{"compound": "tetragonal ZrO2 (P42/nmc) with cation sites 6.25% occupied by Mo and 3.12% vacant as charge compensation", "system": "σ = 0, single SQS configuration, Zr29Mo2O64", "method": "HSE06 on r2SCAN+rVV10 geometries", "remark": "the same calculation in r2SCAN+rVV10 missed its lab check", "ΔE relative to the polar Pca2_1 phase [meV per formula unit]": -7.5}
{"compound": "C", "space_group": "Fd-3m", "system": "recoiling C atom, bonded to 4 C, 184-atom cell at 0 K, kicked about 3° off [110], 37° from pointing at a bonded neighbour, on a line that passes 0.1 Å from the C atom 2.5 Å ahead, one trajectory after a recoil of 61.6 eV", "method": "r2SCAN molecular dynamics", "potential energy relative to the perfect crystal at 2.15 fs [eV]": 9.99, "potential energy relative to the perfect crystal at 3.27 fs [eV]": 16.21, "potential energy relative to the perfect crystal at 4.9 fs [eV]": 19.09, "potential energy relative to the perfect crystal at 7.16 fs [eV]": 32.25, "potential energy relative to the perfect crystal at 10.89 fs [eV]": 34.98, "potential energy relative to the perfect crystal at 16.48 fs [eV]": 38.31}
{"compound": "monoclinic HfO2", "space_group": "P21/c", "system": "Co interstitial, M_tot = 1 μ_B at q = -2, M_tot = 0 μ_B at q = -3", "method": "HSE06", "remark": "one charge is never the lowest (negative U); may be a broken-symmetry spin state; such barriers missed their lab check, and real ones can be far lower", "classical electron capture barrier at charge -2 from the configuration coordinate diagram [eV]": 0.10, "Eb (Marcus), electron capture, q = -2 [eV]": 0.10}
{"compound": "isolated neutral Ne–Cs diatomic system", "system": "b = 0 trajectory on the lowest electronic state found, as a function of relative translational energy", "method": "scalar-relativistic Hartree-Fock", "remark": "not checked against measurements", "distance of closest approach r0 at E = 1000 eV [Å]": 0.511}
{"compound": "aqueous-phase [Y(HO2)2(H2O)5]+", "system": "tricapped trigonal prismatic, singlet, ligand bound by 2 O and 2 OH, protonated at coordinated O ×2; ligand, in any protonation state: peroxide", "method": "B3LYP-D4/C-PCM with 12 explicit outer waters", "avg. d(Y–O_ligand) [Å]": 2.311, "mean bond length from Y to the ligand's OH [Å]": 2.450, "d_avg(Y–OH₂) [Å]": 2.457, "number of solute–H···OH₂ hydrogen bonds to the outer waters": 11, "number of H-bonds accepted from outer-shell waters": 6}
{"compound": "exit-channel complex of the gas-phase SiCl4 + Al(C2H5)3 → SiCl3CH2CH3 + Al(C2H5)2Cl ligand exchange", "system": "in the singlet electronic state", "method": "ωB97X-D3(BJ)", "ΔS with respect to the free reactants at 298 K and 1 bar [J/(mol K)]": -155.8, "r(Cl–Al) for the extra bond linking the two reactants [Å]": 2.59, "Mayer bond index of the additional Cl–Al bond joining the two reactants": 0.29, "Hirshfeld fragment charge (first reactant) [e]": -0.02}
{"compound": "isolated neutral Cr–I diatomic system", "system": "lowest-lying state found, measured from the free-atom dissociation limit", "method": "scalar-relativistic CCSD(T)", "remark": "not checked against measurements", "interaction energy ΔE_int at 1 Å [eV]": 175.6, "interaction energy ΔE_int at 1.1 Å [eV]": 115.1, "interaction energy ΔE_int at 1.2 Å [eV]": 75.84, "interaction energy ΔE_int at 1.3 Å [eV]": 49.96, "interaction energy ΔE_int at 1.4 Å [eV]": 33.07, "interaction energy ΔE_int at 1.5 Å [eV]": 21.56}
{"compound": "gas-phase dissociation ScCl2(SMe)⁻ → ScCl(SMe) + Cl⁻", "method": "ωB97M-V//ωB97X-D3(BJ)", "remark": "not checked against measurements; unsure, as CCSD(T) disagrees", "0 K dissociation energy [eV]": 3.30}
{"compound": "Co", "space_group": "Fm-3m", "system": "cleavage on the (111) plane, cut between atomic planes 2.00 Å apart", "method": "r2SCAN+rVV10 on rescaled PBEsol geometries", "remark": "not checked against measurements", "relaxed W_sep (1×1 cell, total for the two surfaces) [J/m^2]": 5.52, "sum of the unrelaxed surface energies of the two cleavage faces (γ1 + γ2) [J/m^2]": 5.64, "maximum traction under rigid separation (estimated at the PBEsol peak-traction opening) [GPa]": 40.4}
{"compound": "vacant O site near the boundary between non-crystalline HfO2 and non-crystalline Al2O3", "system": "0.9 Å into the amorphous Al2O3 from interface 1, total charge 0, reaction: the O vacancy + H2 → 2 H on its cations", "method": "r2SCAN + harmonic transition-state theory", "remark": "one path at one site in one model; the products have a lower arrangement; only H's modes are counted; no tunnelling; not checked against measurements", "reverse-rate isotope ratio, H over D, at T = 125 °C": 1.9, "reverse-rate isotope ratio, H over D, at T = 400 °C": 1.6}
{"compound": "gas-phase dissociation Mo(O)Et⁻ → MoEt + O⁻", "method": "ωB97M-V//ωB97X-D3(BJ)", "remark": "not checked against measurements; a ground state's spin is unsure", "0 K dissociation energy [eV]": 5.60}
{"compound": "amorphous-phase InGaZnO4", "system": "O atom (bonded to 3 In; 3.46 Å from the defect) at interstitial H (charge +1; as a hydroxyl; nearest metals Zn at 2.2 Å, Zn at 2.4 Å, In at 2.5 Å, Ga at 2.7 Å and Ga at 2.8 Å)", "method": "LAK on r2SCAN geometries", "remark": "such values missed their lab check; a learned potential made the glass", "NQCC C_Q for ¹⁷O [MHz]": 5.06}
{"compound": "gas-phase dissociation AlCl2(NHMe)⁻ → AlCl(NHMe) + Cl⁻", "method": "ωB97M-V//ωB97X-D3(BJ)", "remark": "not checked against measurements", "0 K dissociation energy [eV]": 2.13}
{"compound": "the gas-phase dissociative electron attachment e⁻ + SnCl2(PMe3) → SnCl2⁻ + PMe3", "method": "ωB97M-V//ωB97X-D3(BJ)", "remark": "not checked against measurements", "thermodynamic threshold (T = 0 K) [eV]": -0.52}
{"compound": "second transition state in the aqueous oxidation of the Si-Si bond of Si(OH)3-SiH3 (a cluster model of silicon) by HO2⁻", "system": "4 further explicit waters, etchant at 1 mol/L, multistep oxidation; at this point: Si-O forms, Si-Si breaks, O-O breaks and H transfer", "method": "ωB97M-V/SMD//B3LYP-D4", "Wiberg bond index of the Si–Si bond to the leaving group": 0.59, "IAO charge on the central Si atom [e]": 1.64, "partial charge on the leaving silicon from intrinsic atomic orbital analysis [e]": 0.31}
{"compound": "Mo(110) with one threefold-site O atom per two top-layer Mo atoms (2×1 periodicity)", "system": "surface Mo atom (bonded to 2 O and 10 Mo, and to N of the adsorbate; 1.0 Å below the adsorbate-free surface's top heavy atom) beside intact adsorbed imidazole, 0.89 nm⁻² coverage", "method": "r2SCAN+rVV10", "remark": "at best metastable, as a reacted form is lower", "shortest Mo-O bond distance [Å]": 2.05, "largest bond length d(Mo–O) [Å]": 2.09, "shortest Mo–Mo bond [Å]": 2.58, "maximum bond distance r_max(Mo–Mo) [Å]": 3.24, "substrate–adsorbate bond distance d(Mo–N) [Å]": 2.30}